Simulation summary

formula  case  method  remark  log10(reaction probability per collision from the gas) at 300 °C, site blocking by the layer ignored
reaction Ru(tmm)(CO)3* → Ru(CH2C(CH)CH2)(CO)3* + H* on Ru(10-15) precovered with 2.4 tmm per nm²  1.69 nm² cell, tmm: trimethylenemethane  harmonic transition-state theory on optB88-vdW//rev-vdW-DF2  the same calculation in rev-vdW-DF2 missed its lab check on clean surfaces' barriers; the barrier may be far too high, as the path may not begin at the reactant's lowest pose; may be too fast, as any rise to the separated fragments isn't counted  0.0